Within HSE06, ZnHgMgTe3 [Pmm2, #25] (remark: doubtful: it includes the strain energy of another functional's geometry) is found to have a ΔEf of -0.63 eV/atom.
NiIr5 [P-6m2] was studied in PBEsol, where its elastic stiffness constant C33 equals 602.6 GPa, its elastic stiffness constant C44 equals 97.37 GPa, its intraband plasma frequency ωp (isotropic average) equals 6.841 eV, its intraband plasma energy for polarisation parallel to the basal plane equals 7.283 eV, its ħω_p,c equals 5.856 eV and its ρ × λ (directional average) equals 5.655 10⁻¹⁶ Ω m².
Li2CdSiS3Te [Cm] was studied in r2SCAN, where its mean S–neighbor distance (4 nearest neighbors) equals 2.406 Å.
Within LDA, ZnGa6SnN8 [P-42m] is found to have a calculated band-gap energy of 1.07 eV.
Within PBEsol, NiBaO3 [P63mc, #186] (+3% axial strain along [11-20] at fixed cross-section) (remark: doubtful) is found to have an orientationally averaged electronic relative permittivity εr,∞ of 6.205 and a long-wavelength index of refraction (isotropic average) of 2.491.
ordered Cd0.75Hg0.25Se0.25Te0.75 [R3m, #160] was studied in PBEsol, where its ΔEf equals -0.35 eV/atom.
Hf4RhIn [P4/mmm] was studied in SG4, where its ΔEf equals -0.41 eV/atom.
CrVMoTiC2 [P4mm, #99] was studied in r2SCAN, where its ΔEf equals -0.41 eV/atom.
HgK2Cl4 [C2/m, #12] was studied in SOGGA (remark: doubtful: it includes the strain energy of another functional's geometry), where its ΔEf equals -1.38 eV/atom.
Within optB88-vdW, fluorite-type Sn2Pt (biaxially strained by -2.4% in the (110) plane) is found to have a calculated band-gap energy of 0.00 eV.
CuPdSbO [P4/nmm, #129] was studied in r2SCAN+SOC, where its cell volume per atom equals 18.2 Å³ per atom.
Within r2SCAN, Pt2FeMg [P4/mmm, #123] is found to have a wavenumber of the lowest-lying optical phonon at the Brillouin zone centre (negative if imaginary) of 78.10 1/cm.
Y2Co3RuP4 [C222] was studied in HSE06, where its average DOS within approximately ±0.4 eV of the Fermi level equals 0.248 states/eV per atom, its spin polarization near EF equals 20.20 %, its highest zone-center phonon frequency of the computed cell equals 432.1 1/cm, its largest local spin magnetic moment μ_spin equals 1.106 μ_B and its excess enthalpy over a mechanical mixture of I4/mmm YCo2P2 and I4/mmm YRu2P2 equals 37.57 meV per atom.
CuLiAuPSe4 [I-4, #82] was studied in PET-MAD-S 1.6 (machine-learned potential) (remark: without LO-TO splitting), where its ω_max(Γ) equals 379 1/cm.
Nb9Fe2Ru [C2/m] was studied in HSE06, where its calculated band-gap energy equals 0.00 eV.
Within PBEsol, ordered TiPtGe0.5Si0.5 [R3m, #160] (-1.5% [0001] uniaxial strain) is found to have a cell volume per atom of 16.8 Å³ per atom.